Computed values

When Nb5MoC6 (P-62m) is calculated with HSE06, the bulk modulus is 308 GPa.
When TiVInC (P63mc) is calculated with MACE-MPA-0 (machine-learned potential), the bulk modulus is 155 GPa.
We ran r²SCAN+SOC on TiNb2Mo3(100) surface (Cmm2) (9.5 Å film) and found that its calculated band gap is 0.0 eV.
When Te on the I site (5-fold site) in KSnFI2 (P21/m) (1 in 12) is calculated with HSE06+D3(BJ), the calculated widest gap near the Fermi level is 2.259 eV, the calculated gap between filled and empty levels is 0.658 eV, the net spin moment of the cell is 1 μB and the largest spin moment on one atom is 0.285 μB.
We ran PET-OMat-S (machine-learned potential) on Ta3NbSe3S3 (Pm) and found that its bulk modulus is 78 GPa.
We ran HSE06 on the neutral Al vacancy (site 3 of 4) in IrCu2Al9 (P4/mmm) (48-atom cell, from the pure elements) (remark: doubtful: it includes the strain energy of another functional's geometry) and found that its defect formation energy is 0.7 eV.
When CrB(100) surface (Cmcm) (5.8 Å film) is calculated with LDA, the density of states within about 0.2 eV of the Fermi level is 0.980 states/eV per atom.
When the neutral As vacancy (site 6 of 7) in Ga3Al4As7 (Cm) (28-atom cell) is calculated with optB88-vdW (remark: doubtful), the net spin moment of the cell is 0.481 μB and the largest spin moment on one atom is 0.137 μB.
When CoPt2Ni (I4/mmm) is calculated with EAM (force field), the lowest optical phonon at the zone centre (negative if imaginary) is 94.83 cm⁻¹.
We ran PBEsol on Ag on the Pd site in Ca6Pd2Ge (P31m) (1 in 6) and found that its density of states within about 0.4 eV of the Fermi level is 0.612 states/eV per atom.
When YNbSn (P4/nmm) is calculated with MACE-MPA-0 (machine-learned potential), the energy of formation is -0.5 eV per atom.
We ran HSE06 on LaRhGa4Si2 (P4/mmm) and found that its bulk modulus is 101 GPa.
We ran r2SCAN on Sr3Cr2O8(100) surface (C2) (4.3 Å film) and found that its mean distance to the nearest neighbour is 1.888 Å, its distance between the film's outermost nuclei is 4.263 Å and its shortest distance between two atoms is 1.660 Å.
We ran PBEsol on the (100) surface of Fe2P (Pnma) (11.0 Å film) and found that its net moment is 0.9 μB per atom.
When the neutral Hf vacancy (site 1 of 2) in Hf2Ta2SSe7 (P3m1) (36-atom cell, from the pure elements) is calculated with r²SCAN+D3(BJ), the defect formation energy is 7.4 eV.
When undoped K2Ag2GeSe4 (orthorhombic) is measured, the band gap is 2.0 eV. We ran EV93 on Rb on the K site in K2Ag2GeSe4 (Fddd) (1 in 8) and found that its calculated widest gap near the Fermi level is 1.590 eV and its calculated gap between filled and empty levels is 1.590 eV.